* MoCu3O6 (P-1, no. 2): DFT-r2SCAN largest local moment 0.60 μ_B, μ_0M_s 0.00 T
* OsNiK2O6 (Fm-3m, no. 225): r2SCAN+rVV10 largest local moment 1.69 μ_B, μ_0M_s 0.00 T, min(E_non-FM) − EFM -52 meV per magnetic atom
* PdFe4F15 (C2, no. 5): r2SCAN+U largest local moment 4.08 μ_B, μ_0M_s 0.00 T, min(E_non-FM) − EFM -78 meV per magnetic atom
* SmMnO3 (samarium manganite) (P6_3cm, no. 185): r2SCAN+U (remark: 4f moments left out; the magnetic order is undecided) largest local moment 3.28 μ_B, μ_0M_s 0.24 T, min(E_non-FM) − EFM -1 meV per magnetic atom